r2SCAN on r2SCAN+rVV10 geometries gives a Si atom (bonded to 3 C and Cl) of intact adsorbed SiMe3Cl on clean β-Si3N4(10-10) surface (coverage = 0.76/nm2) (remark: at best metastable, as a reacted form is lower) a Bader charge of Si (ground state) of 2.75 e, a Bader charge of Si (with the core hole, counting its charge) of 1.72 e and an adsorbate's gain of Bader electrons with the core hole (which overstates the charge transfer) of 0.14.

r2SCAN on r2SCAN+rVV10 geometries gives a surface Si atom (bonded to 4 O, and to N of the adsorbate; 1.4 Å below the adsorbate-free surface's top heavy atom) beside intact adsorbed SiH(NMe2)3 on dehydrated a-SiO2 surface carrying free OH groups (1.4 per nm²) alongside strained, exposed Si atoms (coverage = 0.69/nm2) (remark: one small patch, and a learned potential made the glass; the surface is metastable, as it has a lower form; at best metastable, as a reacted form is lower) a Bader charge of Si (ground state) of 3.20 e and a Bader charge of Si (with the core hole, counting its charge) of 3.21 e.

r2SCAN on r2SCAN+rVV10 geometries predicts that a Si atom (in Cl3Si; bonded to 3 Cl, and to C of the surface) of reacted SiCl4 (split into Cl3Si (on C) and Cl (on C)) on bare diamond(100), with symmetric dimers (2×1) (coverage 0.99 per nm²) (remark: other products may be lower) has a Bader charge of Si (ground state) of 2.81 e, a Bader charge of Si (with the core hole, counting its charge) of 2.01 e and an adsorbate's gain of Bader electrons with the core hole (which overstates the charge transfer) of 0.76.

r2SCAN on r2SCAN+rVV10 geometries predicts that a surface Si atom (bonded to O and 2 Si, and to C of the adsorbate; 1.4 Å below the adsorbate-free surface's top heavy atom) beside reacted NiCp2 (inserted into a surface Si-Si bond) on Si(100)-(2×1) slab with one OH at the same end of every dimer in a row and one H at the opposite end (coverage = 0.85/nm2) (remark: the surface is metastable, as it has a lower form; other products may be lower) has a Bader charge of Si (ground state) of 1.52 e and a Bader charge of Si (with the core hole, counting its charge) of 0.35 e.

r2SCAN on r2SCAN+rVV10 geometries predicts that a Si atom (in SiH3; bonded to 3 H, and to O of the surface) of the adsorbed product of the step O-H* + SiH3(NiPr2) → O-SiH3* + HNiPr2 on hydroxylated hexagonal La2O3(0001) surface at a coverage of 10.0 OH nm⁻² (coverage = 0.83/nm2) (remark: one of several forms of this termination; the surface is metastable, as it has a lower form; the product may have lower forms) has a Bader charge of Si (ground state) of 2.79 e.

r2SCAN on r2SCAN+rVV10 geometries gives a surface Si atom (bonded to 2 Si and 4 Ti, and to Si of the adsorbate; 0.1 Å below the adsorbate-free surface's top heavy atom; one of 2 alike) beside reacted SiCl2 (split into Si (on Si and Ti) and 2 × Cl (on Ti)) on clean C54-TiSi2(001) slab (coverage = 0.64/nm2) (remark: the thin slab distorts; the surface is metastable, as it has a lower form; other products may be lower) a Bader charge of Si (ground state) of -0.63 e, a Bader charge of Si (with the core hole, counting its charge) of -1.26 e and a range of the initial-state Si 2p3/2 shifts over the like atoms (highest less lowest) of 0.06 eV.

r2SCAN on r2SCAN+rVV10 geometries predicts that a surface Si atom (bonded to 2 O and N, and to O of the adsorbate; 1.8 Å below the adsorbate-free surface's top heavy atom) beside the adsorbed product of the step NH2* + H2O2 → OOH* + NH3 on non-crystalline Si2N2O with 1.7 NH2, 3.4 OH and 3.4 NH terminations per nm² (coverage = 0.85/nm2) (remark: one small patch, and a learned potential made the glass; the surface is metastable, as it has a lower form; the product may have lower forms) has a Bader charge of Si (ground state) of 3.18 e and a Bader charge of Si (with the core hole, counting its charge) of 3.35 e.